{"formula": "reduced-density amorphous InGaZnO4 (ρ = 5.53 g cm⁻³)", "case": "O atom (bonded to 1 Ga and 2 Zn; 3.34 Å from the defect) at an O vacancy holding two H (charge 0; as two H on metals; the missing O was bonded to 1 Ga and 2 Zn; nearest metals Zn at 1.7 Å, Ga at 2.2 Å, Zn at 2.6 Å, Zn at 3.3 Å and Ga at 3.7 Å)", "xc": "HSE06 on r2SCAN geometries", "remark": "such values missed their lab check; a learned potential made the glass; includes a lasting rearrangement of the glass", "C_Q (e²qQ/h) of ¹⁷O [MHz]": 5.75}